{"compound": "ZnO", "space_group": "P63mc", "system": "In_Zn at an (a+c)-type threading mixed dislocation, b = 1/3⟨11-23⟩, line direction [0001], slip plane (1-100), lowest-energy core found, one defect every 10.4 Å along the line", "method": "r2SCAN", "remark": "this method missed its lab check in Si; may not be converged with the cell's size", "E_b to the dislocation (q = +1, E_b > 0 attractive) [eV]": 0.73}
{"compound": "gaseous Si(NMe2)3(OEt)", "system": "name: tris(dimethylamino)(ethoxy)silane", "method": "ωB97M-V//ωB97X-D3(BJ)", "energy change of the cation on relaxation from the neutral geometry [eV]": -0.60}
{"compound": "gaseous SiCl2(OH2)", "method": "PBE0-D3(BJ)", "dipole moment [D]": 3.14, "E_HOMO [eV]": -7.04, "theoretical HOMO/LUMO gap, ΔE_H-L [eV]": 5.86, "zero-point energy (ZPE) [kJ/mol]": 73.9, "standard absolute molar entropy, 298 K [J/(mol K)]": 339, "harmonic wavenumber of the strongest infrared band [1/cm]": 635}
{"compound": "0.25 ML O(fcc)/Ir(111)-(2×2)", "system": "surface Ir atom (bonded to 9 Ir, and to Cl of the adsorbate; 1.2 Å below the adsorbate-free surface's top heavy atom; one of 2 alike) beside intact adsorbed HfCl4, at a coverage of 0.98/nm²", "method": "RPBE ΔSCF on r²SCAN+rVV10 geometries", "remark": "its lab check passed, but had no case like this", "iridium 4f7/2 electron binding energy below the Fermi level after calibration against a single experimental peak [eV]": 60.47, "Ir 4f7/2 binding energy shift relative to the substrate peak [eV]": -0.34}